Computed values

interstitial B at the coincidence interface of B20 CoSi(001) with two sheets of graphene, one solute atom per 0.77 nm², matched at 4:15 surface cells, rotated by 15°, graphene strained by 0.8% and -3% by rev-vdW-DF2 (remark: not checked against measurements; an idealized interface, with no sites tried inside the graphene; the interface was relaxed in a higher electronic state) => interstitial segregation energy from bulk CoSi at the lowest-energy segregation site (negative if exothermic) -1.44 eV